Computed values

compound  case  method  remark  thermochemical threshold energy at 0 K [eV]
gas-phase DEA reaction e⁻ + YS → Y + S⁻  -  r2SCAN-D4//ωB97X-D3(BJ)  not checked against measurements; an atom's spin-orbit lowering may be too small  3.44
the gas-phase ion-pair formation e⁻ + OsH3 → OsH2⁺ + H⁻ + e⁻  -  ωB97M-V//ωB97X-D3(BJ)  not checked against measurements  10.53
dissociative ionization of gaseous W(C2H4)(CO)4 by electron impact to give W(CO)4 + C2H4⁺ + 2 e⁻  -  ωB97M-V//ωB97X-D3(BJ)  not checked against measurements  12.01
reaction In(OH)(g) + e⁻ → In⁻(g) + OH(g)  -  ωB97M-V//ωB97X-D3(BJ)  not checked against measurements; an atom's spin-orbit lowering may be too small  3.76
I-atom loss on electron ionization of gaseous AlF2I (products: AlF2⁺ + I + 2 e⁻)  -  B2GP-PLYP-D3(BJ)//ωB97X-D3(BJ)  not checked against measurements  12.12
gas-phase dissociative ionization e⁻ + GaMe3(CO) → GaMe2(CO)⁺ + CH3 + 2 e⁻  -  CCSD(T)//ωB97X-D3(BJ)  not checked against measurements  8.96
reaction MoF5(NH2)(g) + e⁻ → MoF5⁻(g) + NH2⁺(g) + e⁻  -  ωB97M-V//ωB97X-D3(BJ)  not checked against measurements  9.77
the gas-phase dissociative ionization e⁻ + Rh(Me-amd)(cod) → Rh(Me-amd)⁺ + cod + 2 e⁻  Me-amd: N,N'-dimethylacetamidinato, cod: 1,5-cyclooctadiene  r2SCAN-D4//ωB97X-D3(BJ)  not checked against measurements  10.19
the gas-phase dissociative ionization e⁻ + GeMe3(NHtBu) → GeMe2(NHtBu)⁺ + CH3 + 2 e⁻  -  r2SCAN-D4//ωB97X-D3(BJ)  not checked against measurements  8.73
dipolar dissociation (DD) channel e⁻ + NiF(OH) → [OH]⁻ + [NiF]⁺ + e⁻ (gas phase)  -  B2GP-PLYP-D3(BJ)//ωB97X-D3(BJ)  not checked against measurements  11.55
gas-phase dissociative electron attachment e⁻ + BMe2 → BMe + CH3⁻  -  B2GP-PLYP-D3(BJ)//ωB97X-D3(BJ)  not checked against measurements  3.28
Cl-atom loss on electron ionization of gaseous MoHCl (products: MoH⁺ + Cl + 2 e⁻)  -  CCSD(T)//ωB97X-D3(BJ)  not checked against measurements  11.50
gas-phase dissociative electron attachment e⁻ + SiH2(NEtMe) → SiH(NEtMe) + H⁻  -  ωB97M-V//ωB97X-D3(BJ)  not checked against measurements  1.28
dissociative electron attachment to gas-phase RhCl4 yielding Cl⁻ and RhCl3  -  ωB97M-V//ωB97X-D3(BJ)  not checked against measurements; a ground state's spin is unsure  -1.82
gas-phase dissociative ionization e⁻ + MoMeCl → MoCl⁺ + CH3 + 2 e⁻  -  B2GP-PLYP-D3(BJ)//ωB97X-D3(BJ)  not checked against measurements  10.36
gas-phase dissociative ionization e⁻ + BMe(NEtMe) → B(NEtMe)⁺ + CH3 + 2 e⁻  -  B2GP-PLYP-D3(BJ)//ωB97X-D3(BJ)  not checked against measurements  10.88
the gas-phase dissociative electron attachment e⁻ + Hf(NMe2)3(OH) → Hf(NMe2)2(OH)⁻ + NMe2  -  PBE0-D3(BJ)//ωB97X-D3(BJ)  not checked against measurements  3.69
gas-phase ion-pair formation e⁻ + InMeF(dmp) → InF(dmp)⁺ + CH3⁻ + e⁻  dmp: 3-dimethylaminopropyl  B2GP-PLYP-D3(BJ)//ωB97X-D3(BJ)  not checked against measurements  8.69
gas-phase dissociative ionization e⁻ + TeH(NHMe) → Te(NHMe) + H⁺ + 2 e⁻  -  B2GP-PLYP-D3(BJ)//ωB97X-D3(BJ)  not checked against measurements  16.02
dissociative electron attachment to gas-phase HNO3 yielding H⁻ and NO3  parent molecule: nitric acid  CCSD(T)//ωB97X-D3(BJ)  not checked against measurements  3.68
the gas-phase dissociative electron attachment e⁻ + SiCl(NMe2)3 → Si(NMe2)3⁻ + Cl  -  r2SCAN-D4//ωB97X-D3(BJ)  not checked against measurements  4.07
Br-atom loss on electron ionization of gaseous BBrI (products: BI⁺ + Br + 2 e⁻)  -  PBE0-D3(BJ)//ωB97X-D3(BJ)  not checked against measurements  12.29
dissociative electron attachment to gas-phase Zr(SiCl3)Cl3 yielding Cl⁻ and Zr(SiCl3)Cl2  -  B2GP-PLYP-D3(BJ)//ωB97X-D3(BJ)  not checked against measurements  1.10
gas-phase dissociative ionization e⁻ + TMDSO → CH3SiH(O)CH3 + SiHMe2⁺ + 2 e⁻  parent molecule: 1,1,3,3-tetramethyldisiloxane  PBE0-D3(BJ)//ωB97X-D3(BJ)  not checked against measurements  12.25